At the r2SCAN level, AuPtRuV (space group Pmmm) (remark: doubtful) shows an atomic volume of 14.9 Å3/atom. According to PBEsol, OZnZr3 (space group Pm-3m) has an atomic volume of 16.8 Å3/atom. At the HSE06 level, Ca4Rh2NiPdZn2 (space group Cm) shows an atomic volume of 20.4 Å3/atom. According to PBEsol, MgO4Se (space group I-4) has an atomic volume of 18.4 Å3/atom.